Simulation summary

* IrCo7 (11-20) (R-3m, rhombohedral), film thickness 3.8 Å: r2SCAN (remark: doubtful: the cell isn't fully relaxed) work function φ 4.4 eV
* CaYTeSe (11-20) (R3m, rhombohedral), film thickness 8.4 Å: WC work function φ 2.9 eV
* Mg8La, (110) thin film, t_film ≈ 14 Å, surface ∥ parent {100}_cubic: BEEF-vdW work function φ 3.6 eV
* LaPd2Sn2 (100) (C2/m, monoclinic), film thickness 8.4 Å: r2SCAN work function φ 4.1 eV
* LaSc5Al4 (110) (P4/mmm, tetragonal), film thickness 9.5 Å: r2SCAN work function φ 3.4 eV
* HfAuCuIn, (110) thin film, with a thickness of about 9 Å: vdW-DF3-opt1 work function φ 4.7 eV
* Ti4AuC2As (11-20) (P-6m2, hexagonal), film thickness 7.7 Å: rMS-RPBEl work function φ 3.7 eV
* RhCo3Ni2 (11-20) (P3m1, trigonal), film thickness 7.6 Å: vdW-DF-C09 work function φ 4.3 eV
* Al8Si (I4/mmm), (101) surface, 14.4 Å film: PBEsol work function φ 4.2 eV
* TaWMo2 (110) (P4/mmm, tetragonal), film thickness 6.7 Å: r2SCAN work function φ 4.7 eV
* Sr2Zn3 (110) (Cmce, orthorhombic), film thickness 7.4 Å: r2SCAN work function φ 2.7 eV
* Ir2CoAl4 (0001) (R-3m, rhombohedral), film thickness 19.9 Å: optB86b-vdW work function φ 4.6 eV
* Rh3Pt (I4/mmm), (100) surface, 5.7 Å film: BEEF-vdW work function φ 5.3 eV
* NiCu3Al3 (11-20) (R3m, rhombohedral), film thickness 6.7 Å: optPBE-vdW work function φ 4.6 eV
* TiTa (100) (P4/nmm, tetragonal), film thickness 8.2 Å: LDA work function φ 3.8 eV
* AuGeP2 (110) (I-42d, tetragonal), film thickness 3.9 Å: TASK work function φ 5.2 eV
* Zr6Ru5Pd (001) (Immm, orthorhombic), film thickness 13.8 Å: vdW-DF3-opt2 work function φ 4.3 eV
* HfNAt, O-for-N substitution (O_N) in a sheet, on 1 of 8 sublattice sites: r²SCAN+D3(BJ) (remark: doubtful) work function φ 3.1 eV
* Fe5Rh, (100) film, about 13 Å thick, with Ni for the outermost Fe: r2SCAN work function φ 4.4 eV
* CaAuAgIn (110) (F-43m, cubic), film thickness 9.8 Å: r²SCAN+rVV10 work function φ 3.3 eV
* ScHfTe4 (P2/m, monoclinic), nanosheet, 3 layers thick: r2SCAN work function φ 5.7 eV
* Zr4TaS10 (C2/m), sheet, 1 layer: HSE06+D3(BJ) work function φ 5.3 eV
* Ir2NiGe4, (001) thin film, thickness t ≈ 11 Å (ordered-cell indices): LDA work function φ 5.0 eV
* La2NiGaSi2 (010) (Imm2, orthorhombic), film thickness 4.2 Å: PBEsol work function φ 3.0 eV
* MgZr (P4/nmm), (110) surface, 10.8 Å film: HSE06 work function φ 3.5 eV
* CaIrFeGe2 (I-4m2), (100) surface, 6.1 Å film: PBEsol work function φ 4.1 eV
* MgY3N, (10-10) thin film, ~8 Å slab cut parallel to {211} of the cubic parent structure, with Lu occupying the outermost Y sites: vdW-DF-cx work function φ 2.3 eV
* Ca2PdAu, (110) thin film, approximately 10 Å thick, with Mg on the outermost Ca sites: MS-B86bl work function φ 3.6 eV
* Ti6CO2 (001) (Pnnm, orthorhombic), film thickness 13.3 Å: HISS work function φ 3.0 eV
* Ni3AsS, (010) thin film, around 13 Å in thickness, indices relative to the ordered structure's axes, outermost S exchanged for Se: r2SCAN work function φ 4.7 eV
* Hf2C (11-20) (R-3m, rhombohedral), film thickness 8.1 Å: LDA work function φ 3.5 eV
* Ni2CuIn2 (11-20) (P3m1, trigonal), film thickness 6.3 Å: r²SCAN+rVV10 work function φ 4.6 eV